First-principles data

At the HSE06 on r²SCAN geometries level, InAlP<sub>2</sub> (space group P-4m2) with 12.5% of the In atoms replaced by C (1.4×10²¹ cm⁻³) (ordered alloy, neutral dopants (periodic supercell), pristine r2SCAN lattice, site symmetry C<sub>s</sub>, spin-orbit coupling excluded) (remark: not checked against measurements; another form is close in energy, and other methods may prefer it) shows a calculated centroid of the majority-spin C p-derived in-gap level, measured from the valence band maximum of 0.31 eV, a calculated bottom of the majority-spin C p level in the gap above the valence band edge of 0.24 eV, a calculated E<sub>top</sub>(C p, majority spin, in gap) − E<sub>VBM</sub> of 0.34 eV, an electron filling of the majority-spin carbon p level in the bandgap of 100 % and a C site projection of the spin-majority C p-derived gap state of 28 %.